According to HSE06 ΔSCF on r2SCAN geometries, a Sr_{Hf}-C_{O} pair in HfZrO4 [No. 7] (polar orthorhombic phase, Hf and Zr in alternate (001) planes, charge -2, on the O site with 2 Hf at 2.12 to 2.24 Å and 2 Zr at 2.15 to 2.26 Å, atom: Hf with 6 O at 2.03 to 2.27 Å and 1 C at 2.11 Å, 2.1 Å from the defect) (remark: such values missed their lab check, which had only other elements; the frozen core may make Hf's shifts 10 to 20% too large) has a Hf 4f core-electron binding energy shift (ΔCEBE) relative to the pristine lattice of -1.25 eV.
According to rev-vdW-DF2, the reaction Co(tmeda)Cl2* → Co(CH3N(CH2)CH2CH2N(CH3)CH3)Cl2* + H* on Si-terminated CoSi2(111) precovered with 2.7 N(CH3)2 per nm² (1.49 nm² cell, tmeda: tetramethylethylenediamine) (remark: this method missed its lab check on clean surfaces' barriers; further bonds break past the saddle) has a transition-state energy relative to the gas-phase reactant of 0.19 eV.
According to r2SCAN ΔSCF on HSE06 geometries, a Hf atom (bonded to 6 O at 2.00 to 2.21 Å; 3.8 Å from the defect's centre; 5.6 Å into the amorphous HfO2 from the interface) at an O vacancy (charge 0; 6.6 Å into the amorphous HfO2 from the interface) in a stack of HfO2 on Si(001) (remark: atoms' shifts narrowly missed their lab check; one small model of the interface; the frozen core made Hf's shifts 21% too large in test molecules) has a Hf 4f binding energy shift with respect to the same atom without the defect of -0.02 eV.
According to r2SCAN, a Ga atom (bonded to 4 O; 3.75 Å from the defect) at an O vacancy (charge 0; the missing O was bonded to 3 Ga; nearest metals Ga at 1.5 Å, Ga at 2.0 Å, Ga at 2.1 Å, In at 3.5 Å and Ga at 3.7 Å) in amorphous indium-gallium oxide (1:5 In:Ga) (remark: not checked against measurements; a learned potential made the glass; with the core hole its sign may differ) has a Ga 1s binding energy shift in the initial-state approximation, relative to the Ga mean in the pristine film of 0.73 eV and a Ga 1s BE shift (initial state only, same atom, defective minus pristine) of -0.12 eV.